With DFT-r2SCAN, we obtain for Rb2CdZn2S4 in C2/m a theoretical electronic band gap of 2.46 eV.